First-principles data

As2 Pd4 Sn2 Sr3 (P-3m1) by r2SCAN → energy width ΔE of the hyperbolic window 0.20 eV, mean interband ε″ (800–2500 nm) 27